{"formula": "La2W2O9", "sg": "P-1", "case": "Pr substituting for La (site 1 of 2), 1 in 4", "xc": "HSE06", "remark": "doubtful", "calculated largest spacing between adjacent energy levels near the Fermi level [eV]": 4.284, "calculated electronic gap between occupied and empty levels [eV]": 4.284, "total magnetic moment per cell [μB]": 2, "largest on-site spin moment [μB]": 1.897}
{"formula": "Ruddlesden-Popper Ba2ZrO4", "sg": "I4/mmm", "case": "Ca substituting for Zr, 1 in 5", "xc": "DD-r²SCANH", "calculated largest spacing between adjacent energy levels near the Fermi level [eV]": 3.379, "calculated electronic gap between occupied and empty levels [eV]": 1.479, "total magnetic moment per cell [μB]": 2, "largest on-site spin moment [μB]": 0.733}